hexagonal MoWB$_{4}$ [P$\bar{6}$m2] / DFT-PBEsol / density of electronic states g(E) within roughly 0.4 eV on either side of the Fermi level: 0.264 states/eV per atom
monoclinic Mo$_{3}$CrN$_{2}$ [C2/m], at the lattice parameters of WMo$_{3}$N$_{2}$ / DFT-PBE (remark: doubtful) / density of electronic states g(E) within roughly 0.4 eV on either side of the Fermi level: 0.766 states/eV per atom